Simulation summary

Task: estimate the rev-vdW-DF2 result for H₂* → 2 H* on EtCp-precovered Ir(111) (1.2 EtCp/nm²) (surface cell area 1.61 nm²) (remark: not checked against measurements).
Answer: energy change of the surface reaction, each species adsorbed on its own -0.60 eV

Q: What does r2SCAN+rVV10//rev-vdW-DF2 give for the reaction MoHCp2* → MoCp2* + H* on Mo(321) (remark: this method puts whole depositions too far uphill)?
A: The energy change of the surface reaction, each species adsorbed on its own is -0.40 eV.

Task: estimate the RPBE//rev-vdW-DF2 result for the cleavage of adsorbed BH₂OC(CF₃)(CHC(CF₃)(O)) into surface-bound hexafluoroacetylacetonate and BH₂ on the (0001) face of ruthenium (hfac: hexafluoroacetylacetonate) (remark: not checked against measurements).
Answer: energy change of the surface reaction, each species adsorbed on its own 0.34 eV

Q: What does rev-vdW-DF2//r2SCAN+rVV10 give for the reaction O-H* + MoCl5 → O-MoCl4* + HCl at a full inhibitor layer of 3-hexyne (bound by hexyne + H* → C6H11*; 2.7 per nm²), less one molecule per cell, on amorphous MoO₃ surface bearing 4.1 OH groups per square nanometer, a model of the native oxide on Mo metal (1.46 nm² supercell) (remark: not checked against measurements; one patch of a glass that a learned potential made)?
A: The net reaction energy with reactants and products at infinite separation is 0.23 eV.

Task: estimate the r2SCAN+rVV10 result for the reaction Si-CH3 + H2 → Si-H + CH4 of one molecule with one Si-CH3 bond in amorphous SiC:H dielectric whose H atomic fraction is 42% (represented by Si₄₀C₄₄H₆₀) (at one 1.89 Å bond picked for a low transition state, with the attacked Si bonded to 3 C and 1 Si, and the leaving C to 3 H and 1 Si at angles of 107°, 107° and 119° to the bond) (remark: this method missed its lab check on reaction energies; the glass is a bond-switching model).
Answer: final-state energy relative to the free reactant molecule and pristine glass (by-product in the gas phase, negative if exoergic) -0.38 eV

Task: estimate the optB88-vdW//rev-vdW-DF2 result for the reaction Mo((CH3)3CN)2* → Mo(CH3C(CH2)(CH3)N)((CH3)3CN)* + H* on Si-terminated Mo3Si(110) (remark: this method puts whole depositions too far uphill).
Answer: energy change of the surface reaction, each species adsorbed on its own 0.67 eV

Q: What does optB88-vdW//rev-vdW-DF2 give for the Ni(PF₃)_ads → Ni_ads + PF₃_ads step on the Al/Ni-terminated NiAl(110) surface (remark: this method puts whole depositions too far uphill)?
A: The energy change of the surface reaction, each species adsorbed on its own is 0.40 eV.

Task: estimate the optB88-vdW//r2SCAN+rVV10 result for the reaction O-[C3H9Si]* + Ru(EtCp)2 → O-Ru(EtCp)* + [C3H9Si]EtCp (Ru(EtCp)2 = bis(ethylcyclopentadienyl)ruthenium) at a full inhibitor layer of hexamethyldisilazane (bound by SiMe3(NHSiMe3) + H* → SiC3H9* + SiC3H11N; 2.8 per nm²), less one molecule per cell, on amorphous SiO₂ with 4.1 OH/nm² (1.45 nm² supercell) (remark: not checked against measurements; one patch of a glass that a learned potential made; the slab has a lower form).
Answer: ΔE_rxn (separated reactants → adsorbed products) 2.35 eV

Q: What does rev-vdW-DF2//r2SCAN+rVV10 give for the reaction MoCl5 → MoCl5* (in which the surface's Si-Si bond parts) on H-terminated Si(100)-(2×1), one H per surface dimer atom (1.18 nm² supercell) (remark: not checked against measurements; other bonds change too)?
A: The ΔE_rxn (separated reactants → adsorbed products) is -0.06 eV.

Task: estimate the r2SCAN on r2SCAN+rVV10 geometries result for the reaction Si-Si + H2O → Si-OH + H-Si of one molecule with one Si-Si bond in amorphous SiOₓ with x = 1.75 (modelled as Si40O70) (at one 2.35 Å bond picked for a low product and as typical, with the attacked Si bonded to 3 O and 1 Si, and the leaving Si to 3 O and 1 Si at angles of 102°, 103° and 132° to the bond) (remark: the same calculation in r2SCAN+rVV10 missed its lab check on reaction energies; the glass is a bond-switching model).
Answer: reaction energy relative to the gas-phase molecule and the pristine glass (negative = exothermic) -0.56 eV

Task: estimate the RPBE//rev-vdW-DF2 result for the reaction cyclo[CH2CH2CHCHCH]* → CpH* + H* on Mo/N-terminated β-Mo2N(001) (remark: not checked against measurements).
Answer: energy change of the surface reaction, each species adsorbed on its own -0.29 eV

Task: estimate the r2SCAN+rVV10 result for the reaction SiH3* → SiH2* + H* (further dissociation; following SiH4 → SiH3* + H*; the grafted Si is bonded to three W of the surface) on clean W(110) (1.13 nm² surface cell) (remark: not checked against measurements).
Answer: energy of the products relative to the reactants -0.43 eV

Q: What does optB88-vdW//rev-vdW-DF2 give for scission of surface-bound CH₂NCH₂ into surface-bound CH₂N and CH₂ on the Hf/N termination of HfN(100) (remark: not checked against measurements; the program warned about an electronic state)?
A: The energy change of the surface reaction, each species adsorbed on its own is 0.26 eV.

Q: What does rev-vdW-DF2 give for the reaction SiBr3CH3* → SiBr2CH3* + Br* on Si-terminated tetragonal WSi2(112) (remark: not checked against measurements)?
A: The energy change of the surface reaction, each species adsorbed on its own is -1.51 eV.

Q: What does rev-vdW-DF2 give for Ta(HI)NI₃* decomposition to TaNI₃* and HI* over the N-terminated (101̄1) facet of epsilon-TaN (remark: this method puts whole depositions too far uphill)?
A: The energy change of the surface reaction, each species adsorbed on its own is -1.89 eV.

Q: What does optB88-vdW//r2SCAN+rVV10 give for the reaction [C6H13S]* + Hf(NMe2)4 → NMe2* + [C6H13S]Hf(NMe2)3 (Hf(NMe2)4 = tetrakis(dimethylamido)hafnium) at a full inhibitor layer of hexanethiol (bound by HexSH + OH* → C6H13S* + H2O; 4.2 per nm²), less one molecule per cell, on amorphous HfO2 with 6.7 OH per nm² (1.19 nm² cell) (remark: not checked against measurements; in the adsorbed product the ligand only bridges to the surface; one patch of a glass that a learned potential made)?
A: The ΔE_rxn (separated reactants → adsorbed products) is -0.07 eV.

Q: What does rev-vdW-DF2//r2SCAN+rVV10 give for the reaction O-H* + MoO2Cl2 → O-MoO2Cl* + HCl on wurtzite-type CoO(0001) surface with a bridging OH coverage of 5.7 nm⁻² (model of the native oxide of Co) (1.40 nm² supercell) (remark: not checked against measurements; other bonds change too; this method nearly closes the oxide's gap)?
A: The net reaction energy with reactants and products at infinite separation is -1.23 eV.

Q: What does rev-vdW-DF2 give for Ni(CO)₃* dissociation to Ni(CO)₂* + CO* on NiSi₂(111)-Si (remark: this method puts whole depositions too far uphill)?
A: The energy change of the surface reaction, each species adsorbed on its own is 0.33 eV.

Task: estimate the r2SCAN on r2SCAN+rVV10 geometries result for the reaction Ga-O + H2O → Ga-OH + H-O of one molecule with one Ga-O bond in Ga₂O₃ with an amorphous structure (minimum over the sampled bonds of this type) (remark: the same calculation in r2SCAN+rVV10 missed its lab check on reaction energies; a learned potential made the glass; the search is unsure in glasses with a metal; the attacked bond doesn't fully break).
Answer: reaction energy relative to the gas-phase molecule and the pristine glass (negative = exothermic) -1.05 eV

Q: What does rev-vdW-DF2 give for the surface reaction CH₃CH(CH₃)NC(CH₃)O(ads) + O(ads) → CH₃C(CH₃)NC(CH₃)O(ads) + OH(ads) on Cu(111) (remark: not checked against measurements)?
A: The energy change of the surface reaction, each species adsorbed on its own is 0.29 eV.

Q: What does rev-vdW-DF2//r2SCAN+rVV10 give for the reaction [C4H12NSi]* + Mo(cht)(CO)3 → [C4H12NSi]Mo(cht)(CO)2* + CO (Mo(cht)(CO)3 = tricarbonyl(cycloheptatriene)molybdenum) at a full inhibitor layer of bis(dimethylamino)dimethylsilane (bound by SiMe2(NMe2)2 + H* → SiC4H12N* + C2H7N; 1.8 per nm²) on amorphous Al₂O₃ with 7.2 OH/nm² (1.11 nm² supercell) (remark: not checked against measurements; one patch of a glass that a learned potential made; the slab has a lower form)?
A: The ΔE_rxn (separated reactants → adsorbed products) is 1.01 eV and the net reaction energy with reactants and products at infinite separation is 1.20 eV.

Task: estimate the RPBE//r2SCAN+rVV10 result for the etch step F2(g) → F (on a further Ge) + F (on the site's own Ge), with none of the surface's bonds parted (the first reaction of F2 near the Ge-Si dimer bond of (*Ge)2(*SiF)GeF) on Si₀.₅Ge₀.₅(100)-(2×1) surface, each dimer atom capped by one F (1.22 nm² surface cell) (remark: not checked against measurements; a structure isn't fully relaxed; its electronic state is in doubt; one random arrangement of the alloy).
Answer: product energy with respect to the separated reactants -3.65 eV

Task: estimate the RPBE//rev-vdW-DF2 result for the reaction chain-C6* → CCCCC* + C* on Ru/Si-terminated CsCl-type RuSi(110) (chain-C6: a chain of bare carbon atoms) (remark: not checked against measurements).
Answer: energy change of the surface reaction, each species adsorbed on its own 0.83 eV

Task: estimate the optB88-vdW//r2SCAN+rVV10 result for the reaction N-[C3H7Cl2Si]* + HfCl4 → N-HfCl3* + [C3H7Cl2Si]Cl at a full inhibitor layer of trichloro(propyl)silane (bound by Si(nPr)Cl3 + H* → SiC3H7Cl2* + HCl; 2.6 per nm²) on amorphous Si₃N₄ with surface densities of 4.3 NH₂ and 4.3 NH per nm² (1.16 nm² supercell) (remark: not checked against measurements; its edge-sharing tetrahedra may be unusually reactive; one patch of a glass that a learned potential made; the slab has a lower form).
Answer: ΔE_rxn (separated reactants → adsorbed products) 0.29 eV and net reaction energy with reactants and products at infinite separation 1.05 eV